Computed values

According to DFT (r2SCAN), LiHfCoGe (lithium hafnium cobalt germanide) (space group F-43m) has a formation energy per atom of -0.46 eV/atom.
According to DFT-LDA, Zn6SnSiNF (space group F-43m) (remark: doubtful: it includes the strain energy of another functional's geometry) has a formation energy per atom of 0.13 eV/atom.
At the DFT-LDA level, BaPb3S4 (barium lead sulfide) (space group P4/mmm) (remark: doubtful: it includes the strain energy of another functional's geometry) shows a formation energy per atom of -0.99 eV/atom.
According to DFT (PBEsol), GdCoPbSi2 (space group Ama2) has a formation energy per atom of -0.41 eV/atom.